Compound  Space group  System  Theory  Remark  Marcus barrier for conduction-band electron capture by the +2 charge state [eV]  Height of the crossing point above the initial-state minimum in the configuration coordinate diagram, hole capture at q = +1 [eV]  Marcus barrier height for hole trapping at the defect with charge +1 [eV]
diamond-cubic germanium  Fd-3m, no. 227  Ti in an interstitial position (Ti_{i}), net spin moment: 2 μB for charge +2, 3 μB for charge +1  DD-r2SCAN  such barriers missed their lab check, and real ones can be far lower  1.56  0.00  0.00